Computed values

scheelite-type YVO4 | an optimally tuned hybrid (PBE-based) | tuned short-range exact-exchange mixing parameter 21.0 % | spread of the Wannier function used for tuning 1.07 Å²
CuAu6Zn2 [P42/mnm], (301) surface plane, slab: large | DFT (r2SCAN) | r²SCAN adsorption energy of OOH 3.38 eV
ZrSnTe [P4/nmm] | r2SCAN+rVV10 | volumetric mass density 7.68 g cm⁻³ | signed distance to the hull of all other phases (positive above) -48 meV per atom | cohesive energy (E_coh) 4.77 eV atom⁻¹ | density of states at the Fermi energy 0.22 per eV per atom [lab value: density = 7.826 g/cm³ (tetragonal, calculated from X-ray cell)]
Sc2OsZn [Fm-3m], (110) surface plane | DFT (r2SCAN) | γ_surf 1.70 J m-2
Y2Zr2N3 [C2/m] | DFT (r2SCAN) | volume 15.3 Å³/atom
Ca2PO3N [Pnma] | r2SCAN+rVV10 | formation energy -2.71 eV atom⁻¹
chalcopyrite CaGeN2 | HSE06+D3 | net magnetic moment μ 0.00 μB per atom
SnS [Pnma] | the study of doping limits (r2SCAN+rVV10, against HSE06's band edges) | CBM energy minus n-type Fermi-level pinning energy 0.08 eV | p-type Fermi-level pinning energy above the valence-band maximum -0.44 eV | max(n-type doping limit below CBM, p-type doping limit above VBM) 0.08 eV
BaSn3O4 [P21/c] | G₀W₀@r2SCAN, before the exciton | calculated Eg (G0W0, no excitonic correction) 2.56 eV
Cs3Bi7Se12 [Cm], (010) surface plane | DFT (r2SCAN) | γ_surf 0.40 J m-2
LiPd2Tl [I4/mmm] | DFT (r2SCAN) | volume 16.1 Å³/atom
ZrSnO3 [R-3], (0001) surface plane | r2SCAN+rVV10 | ionization potential 5.27 eV